DFT results

Crystal & Space group & Case & Method & Remark & Result \\
\hline
MgPd3P & P-1 & neutral Pd-on-P antisite, 30-atom cell & optB88-vdW & - & electronic density of states near the Fermi level (within about 0.4 eV) 0.404 states/eV per atom \\
ScZrTi2P2 (scandium zirconium titanium phosphide) & No. 107 & neutral Ti vacancy (V_Ti), 30-atom host supercell & r²SCAN+D3(BJ) & - & electronic density of states near the Fermi level (within about 0.4 eV) 0.688 states/eV per atom \\
Y6InTe5 (yttrium indium telluride) & No. 12 & - & LDA & - & electronic density of states near the Fermi level (within about 0.4 eV) 0.440 states/eV per atom \\
CsO3Br(11-20) & No. 160 & d_slab = 9.7 Å & HSE & - & electron affinity χ 1.25 eV \\
CoPTe(100) & No. 31 & d_slab = 3.6 Å & r²SCAN & - & electronic density of states near the Fermi level (within about 0.2 eV) 0.652 states/eV per atom \\
Ga3AlAs4 (gallium aluminum arsenide) & No. 156 & (11-20) facet, d_slab = 4.0 Å & r²SCAN & - & valence band maximum below the vacuum level 5.81 eV \\
Fe6Co & R-3m & neutral C interstitial, 28-atom cell & HSE & - & electronic density of states near the Fermi level (within about 0.4 eV) 0.310 states/eV per atom; DOS spin polarization near E_F -36.64 %; net magnetic moment of the simulation cell (spin only) 72.13 μ_B; largest atomic spin magnetic moment 3.054 μ_B \\
LaNiSi2 (lanthanum nickel silicide) & - & thin film exposing the (11-20) face, slab thickness of about 8 Å, indexed in the ordered cell, La atoms nearest the surface replaced with Ce & GGA-PBEsol & - & electronic density of states near the Fermi level (within about 0.2 eV) 1.410 states/eV per atom; DOS spin polarization near E_F 68.60 %; largest atomic spin magnetic moment 0.735 μ_B \\
1T-PdSe2 & P-3m1 & sheet, 2 layers & r²SCAN+D3(BJ) & - & ⟨d_NN⟩ 2.507 Å; distance between the outermost atomic planes 7.638 Å; mean spacing of neighbouring layers 4.996 Å \\
Zr3Ir & I-42m & (100) surface, 13.3 Å film & GGA-PBEsol & - & electronic density of states near the Fermi level (within about 0.2 eV) 1.227 states/eV per atom \\
intermetallic Pd5Au(010) & No. 12 & d_slab = 8.3 Å & r²SCAN & doubtful & electronic density of states near the Fermi level (within about 0.2 eV) 1.790 states/eV per atom \\
AlGa2N2P(100) & No. 44 & d_slab = 6.8 Å & r²SCAN & - & valence band maximum below the vacuum level 5.69 eV \\
Ge4Sb4S5Te5 & No. 1 & substitutional Cl impurity at the S site (Cl_S) (site 4 of 5), 1/10 substitution & HSE & doubtful: it includes the strain energy of another functional's geometry & substitution energy E_sub -0.16 eV \\
Ti2Zr2As4Te3Se & No. 5 & - & PET-OMAD-S (machine-learned potential) & - & volume per atom 20.5 Å^3/atom \\
AuInTe2 (gold indium telluride) & No. 121 & (001) facet, d_slab = 6.9 Å & r²SCAN & - & electron affinity χ 4.06 eV \\
PtTaS2Se2 & No. 8 & 2D form, 1L & HSE06+D3(BJ) & doubtful: it includes the strain energy of another functional's geometry & formation energy -0.52 eV/atom \\
KTlCu2Cl4 (potassium thallium copper chloride) & No. 23 & (010) facet, d_slab = 18.4 Å & HSE & - & electron affinity χ 2.72 eV \\
3R-CuScO2 & - & substitutional In impurity at the Sc site (In_Sc), x_In = 14.3% & HSE & - & lattice constant a 3.236 Å; lattice parameter c 17.11 Å; doped-site bond distance d_avg, averaged over the 6 nearest neighbours 2.175 Å; lattice volume change on a per-atom basis 1.132 % \\
MnLaNP & No. 129 & substitutional Y impurity at the La site (Y_La), 1/8 substitution & HISS & doubtful: the cell isn't fully relaxed & electronic density of states near the Fermi level (within about 0.4 eV) 0.104 states/eV per atom; DOS spin polarization near E_F -14.16 %; net magnetic moment of the simulation cell (spin only) 15.95 μ_B; largest atomic spin magnetic moment 2.515 μ_B \\
Al2GaAs2Sb & No. 44 & - & GGA-PBEsol & - & theoretical energy gap 0.98 eV \\
La2OSe2(110) & No. 36 & d_slab = 16.1 Å & HSE & - & valence band maximum below the vacuum level 5.43 eV \\
PtAg & P4/nmm & - & r²SCAN & - & electronic density of states near the Fermi level (within about 0.2 eV) 0.787 states/eV per atom; mean magnitude of the group velocity on the Fermi surface 4.518 10⁵ m/s \\
AsNbO4 & No. 2 & neutral Nb-on-As antisite defect (Nb_As), 36-atom host supercell & HSE06+D3(BJ) & - & theoretical largest energy gap near the Fermi level 2.257 eV; theoretical energy gap between occupied and unoccupied states 0.735 eV; net magnetic moment of the simulation cell (spin only) 2 μ_B; largest atomic spin magnetic moment 0.651 μ_B \\
Hf4GeC2Bi(11-20) & No. 187 & d_slab = 8.3 Å & HISS & doubtful: it includes the strain energy of another functional's geometry & γ_surf 1.92 J/m2 \\
Na4TcO5 (sodium technetium oxide) & No. 79 & substitutional Mn impurity at the Na site (Mn_Na), 1/12 substitution & r²SCAN+rVV10 & - & DOS spin polarization near E_F 98.41 %; net magnetic moment of the simulation cell (spin only) 1 μ_B; largest atomic spin magnetic moment 3.342 μ_B \\
Cd3SnSe4 (cadmium tin selenide) & No. 121 & substitutional Ga impurity at the Sn site (Ga_Sn), 1/4 substitution & LDA & - & theoretical energy gap between occupied and unoccupied states 0.000 eV \\
Ti5MoSi4 (titanium molybdenum silicide) & No. 83 & - & PET-OMat-S (machine-learned potential) & - & volume per atom 15.1 Å^3/atom \\
ZrPd2In & - & (110) film, about 7 Å thick, with Al for the outermost In & GGA-PBEsol & - & workfunction 4.27 eV \\
HfSi2O6 & C2/c & - & GW (G0W0@PBEsol) & - & theoretical largest energy gap near the Fermi level 8.086 eV; theoretical energy gap between occupied and unoccupied states 8.086 eV \\
intermetallic Ca3MgPd8 & No. 1 & neutral Ca vacancy (V_Ca) (next to 3 Ca, 1 Mg and 12 Pd), relative to the pure elements, supercell of 36 atoms & MACE-MPA-0 (machine-learned potential) & - & E_form 2.37 eV \\
BaCaTi2O6 & Pmm2 & - & HSE & - & m_e* 0.73 m₀ \\
FeCo3Si4 (iron cobalt silicide) & No. 146 & neutral Fe vacancy (V_Fe), relative to the pure elements, supercell of 32 atoms & r²SCAN+rVV10 & doubtful: it includes the strain energy of another functional's geometry & E_form 0.74 eV \\